Calculated properties

[MACE-MPA-0 (machine-learned potential)] BaSn2Te3 in Pmc21, neutral Ba vacancy, 24-atom cell, from the pure elements: defect formation energy = 3.85 eV
[MACE-MPA-0 (machine-learned potential)] La2Y3ScTe6 in P-1, neutral La interstitial, 36-atom cell, from the pure elements: defect formation energy = 1.59 eV
[r2SCAN+D3(BJ)-ATM] orthorhombic Sr4RuGaO8 in Cmmm, No. 65, neutral Sr monovacancy (site 2 of 2), 28-atom cell, chemical potentials of the pure elements (remark: not the ground state): defect formation energy = 8.35 eV
[PET-OMAD-S (machine-learned potential)] tetragonal Ba2CaAu in P4/mmm, No. 123, neutral Ca interstitial, 32-atom cell, chemical potentials of the pure elements: defect formation energy = 1.49 eV
[PBEsol] AgGa2Se4 in P-42m, neutral O interstitial, 28-atom cell, from the pure elements: defect formation energy = -0.78 eV
[PET-OMat-S (machine-learned potential)] tetragonal ScPdAuAg in I-4m2, No. 119, neutral Sc-on-Au antisite, 32-atom cell, chemical potentials of the pure elements: defect formation energy = 0.62 eV
[HSE06] tetragonal Mg2Rh2Si in P4/mbm, No. 127, neutral Mg-on-Si antisite, 40-atom cell, chemical potentials of the pure elements (remark: doubtful: it includes the strain energy of another functional's geometry): defect formation energy = 1.17 eV
[mBEEF] orthorhombic NbTe5 in Cmcm, No. 63, neutral Te-on-Nb antisite, 36-atom simulation cell, Nb-rich chemical potentials (remark: doubtful: it includes the strain energy of another functional's geometry): defect formation energy = 3.19 eV
[r2SCAN+rVV10] Cd5ZnS2Se4 in Cm, neutral S vacancy (site 1 of 2), 36-atom cell, from the pure elements: defect formation energy = 3.10 eV
[PBEsol] AlNbCN in P3m1, neutral Al vacancy, 36-atom cell, from the pure elements: defect formation energy = 2.54 eV
[HSE06] triclinic Pb2Sn2S3Te in P-1, No. 2, neutral S monovacancy (next to 2 Pb and 4 Sn), 32-atom cell, chemical potentials of the pure elements (remark: doubtful: it includes the strain energy of another functional's geometry): defect formation energy = 1.86 eV
[SevenNet-0 (machine-learned potential)] tetragonal MgY2Rh in P4/mmm, No. 123, neutral He interstitial, 32-atom cell, chemical potentials of the pure elements: defect formation energy = -1.59 eV
[MACE-MPA-0 (machine-learned potential)] monoclinic InGa4AsSb4 in Cm, No. 8, neutral Ga monovacancy (site 1 of 4), 30-atom cell, chemical potentials of the pure elements: defect formation energy = 1.26 eV
[r2SCAN] orthorhombic Sc2Ru3In in Cmmm, No. 65, neutral Sc monovacancy, 24-atom cell, chemical potentials of the pure elements: defect formation energy = 4.34 eV
[LDA] orthorhombic Cs2PdH2 in Pnnm, No. 58, neutral H monovacancy, 30-atom cell, chemical potentials of the pure elements (remark: doubtful: it includes the strain energy of another functional's geometry): defect formation energy = 1.63 eV
[PBEsol] tetragonal Ni9SiSb2 in P4/mmm, No. 123, neutral Sb monovacancy, 48-atom cell, chemical potentials of the pure elements: defect formation energy = 2.03 eV
[HSE06] MnFeAl2 in Fm-3m, neutral Fe-on-Al antisite, 32-atom cell, from the pure elements (remark: doubtful: it includes the strain energy of another functional's geometry): defect formation energy = -0.49 eV
[MACE-MPA-0 (machine-learned potential)] D022 NbAl3 in I4/mmm, neutral Nb-on-Al antisite (site 2 of 2), 36-atom cell, Nb-rich: defect formation energy = 1.06 eV
[r2SCAN] tetragonal SrAg2GaGe in I4mm, No. 107, neutral Ge interstitial, 25-atom cell, chemical potentials of the pure elements: defect formation energy = 1.77 eV
[r2SCAN+D3(BJ)] triclinic Nb5S2 in P-1, No. 2, neutral C interstitial, 28-atom simulation cell, S-rich chemical potentials: defect formation energy = -0.66 eV
[r2SCAN+rVV10] rhombohedral Sc3Ge2 in R-3, No. 148, neutral Sc interstitial, 30-atom simulation cell, Sc-rich chemical potentials: defect formation energy = 0.59 eV
[PBEsol] rhombohedral SnGeSi12 in R3m, No. 160, neutral Si monovacancy (site 8 of 12), 56-atom cell, chemical potentials of the pure elements (remark: doubtful): defect formation energy = 2.81 eV
[r2SCAN] hexagonal NbMoAlC in P6_3mc, No. 186, neutral Al monovacancy, 32-atom cell, chemical potentials of the pure elements (remark: doubtful): defect formation energy = 2.66 eV
[PET-MAD-S 1.6 (machine-learned potential)] tetragonal MgLaGa2Al in I-4m2, No. 119, neutral Ga monovacancy, 25-atom cell, chemical potentials of the pure elements: defect formation energy = 1.28 eV